DFT results

* near-interface V_As plus H for Al<sub>2</sub>O<sub>3</sub> on In-terminated InAs(001), 2.0 Å from interface 1 into the InAs, whose upper (001) face is cation-terminated and abuts Al<sub>2</sub>O<sub>3</sub>: HSE06 (remark: one site in one model; its depth differs with its charge; this method missed its lab check) 115In isotropic hyperfine interaction at the main spin-bearing atom, charge state +1 7424.2 MHz
* an O vacancy near the interface of amorphous HfO2 on amorphous In2O3, 1.0 Å into the amorphous HfO2 from interface 1, at a site bonded to 3 Hf + 1 In: HSE06 (remark: one site in one model; this method missed its lab check) 115In isotropic hyperfine interaction at the main spin-bearing atom, charge state +1 3897.3 MHz